Simulation summary

Task: estimate the r²SCAN result for Re4Al7Ge [P3212].
Answer: G 115 GPa and E-modulus 290 GPa

Q: What does r²SCAN give for Ba3In2Ge4 [#157]?
A: The G is 29 GPa and the E-modulus is 72 GPa.

Q: What does r2SCAN+rVV10 give for ordered SiTe0.5S0.5 [#4]?
A: The G is 18 GPa and the E-modulus is 45 GPa.

Q: What does r²SCAN give for Li6Zn2Ta5Sb5O30 [P1]?
A: The G is 105 GPa and the E-modulus is 254 GPa.

Q: What does r²SCAN give for CaNd5P2S4 [C2/m]?
A: The G is 52 GPa and the E-modulus is 128 GPa.

Task: estimate the r²SCAN result for VCr3Si [#160].
Answer: G 137 GPa and E-modulus 317 GPa

Task: estimate the r²SCAN result for Cd2PI [#33].
Answer: G 11 GPa and E-modulus 30 GPa

Task: estimate the r²SCAN result for Zr2BeB3 [#191].
Answer: G 203 GPa and E-modulus 459 GPa

Q: What does r2SCAN+U give for CuZnAsO4 [#146]?
A: The G is 17 GPa and the E-modulus is 48 GPa.

Q: What does r²SCAN give for K2Hg2Sb2Te5Se [Pmn21]?
A: The G is 6 GPa and the E-modulus is 15 GPa.

Q: What does r2SCAN+rVV10 give for Cs2ZrO3 (cesium metazirconate) [#63]?
A: The G is 22 GPa and the E-modulus is 57 GPa.

Q: What does r2SCAN+U give for TlTiVO5 [#33]?
A: The G is 34 GPa and the E-modulus is 84 GPa.

Q: What does r²SCAN give for Ra2PbTiO6 [P4mm]?
A: The G is 76 GPa and the E-modulus is 188 GPa.

Q: What does r²SCAN give for BeCP2 [#122]?
A: The G is 124 GPa and the E-modulus is 287 GPa.

Q: What does r2SCAN+rVV10 give for In2GaO4 [Fd-3m]?
A: The G is 50 GPa and the E-modulus is 136 GPa.

Q: What does r2SCAN+rVV10 give for Bi5Pd2Ge3Sb5O30 [#149]?
A: The G is 71 GPa and the E-modulus is 186 GPa.

Q: What does r²SCAN give for Cu2ZrTe2Se [#12]?
A: The G is 24 GPa and the E-modulus is 60 GPa.

Q: What does r²SCAN give for CdZnTeI2 [#44]?
A: The G is 7 GPa and the E-modulus is 18 GPa.

Task: estimate the r²SCAN result for CaAl2C2 [#164].
Answer: G 117 GPa and E-modulus 271 GPa

Task: estimate the r²SCAN result for Ti3W2ReSi12 [#21].
Answer: G 155 GPa and E-modulus 368 GPa

Task: estimate the PBEsol result for Mg5Sn3(CN2)2N6 [R-3m].
Answer: G 40 GPa and E-modulus 109 GPa

Q: What does r²SCAN give for CoScTe [#216]?
A: The G is 74 GPa and the E-modulus is 184 GPa.

Task: estimate the r2SCAN+U result for alpha1-chromium(II) pyrophosphate [#15].
Answer: G 42 GPa and E-modulus 111 GPa

Task: estimate the PBEsol result for YMg5Rh [#63].
Answer: G 27 GPa and E-modulus 69 GPa